Calculated properties

According to r2SCAN+U with the gap of HSE06, with independent particles, orthorhombic Gd<sub>2</sub>TiO<sub>5</sub> has a film's extinction coefficient k at 193 nm of 0.63 and a film's refractive index n at 193 nm of 2.72.

At the r2SCAN with the gap of HSE06, with independent particles level, tetragonal K<sub>2</sub>AlHF<sub>4</sub> (P4/mmm) shows a film's extinction coefficient k at 193 nm of 0.00 and a film's refractive index n at 193 nm of 1.49.

At the r2SCAN+rVV10, with independent particles level, NaCdBi (Pnma) shows a film's extinction coefficient k at 193 nm of 1.87 and a film's refractive index n at 193 nm of 0.67.

At the r2SCAN, with independent particles level, orthorhombic Ca<sub>7</sub>Sn<sub>3</sub>N<sub>2</sub> (Cmmm) shows a film's extinction coefficient k at 193 nm of 1.58, a film's refractive index n at 193 nm of 0.94 and a thickness for an optical density of 3 at 193 nm of 72 nm.